Simulation summary

[HSE06] SiO₂/Si(110) interface, O atom (bonded to 2 Si at 1.60 to 1.68 Å with an angle of 124°; 3.2 Å from the defect's centre; 4.3 Å into the amorphous SiO2 from the interface) at a Si dangling bond (backed by two O and one Si) with added O (charge -1; 1.8 Å into the amorphous SiO2 from the interface) in a stack (remark: one small model of the interface): q_IAO(O) in the ground state = -0.92 e
[binary-encounter-Bethe (BEB) theory on G0W0 levels//ωB97X-D3(BJ)] gaseous SnH2(iPr), name: dihydrido(isopropyl)tin (remark: not checked against measurements): Maxwell-averaged electron ionisation rate coefficient ⟨σv⟩ at Te = 2 eV = 6.7e-16 m³/s, Maxwell-averaged electron ionisation rate coefficient ⟨σv⟩ at Te = 3 eV = 4.4e-15 m³/s, Maxwell-averaged electron ionisation rate coefficient ⟨σv⟩ at Te = 5 eV = 2.5e-14 m³/s, Maxwell-averaged electron ionisation rate coefficient ⟨σv⟩ at Te = 10 eV = 1.1e-13 m³/s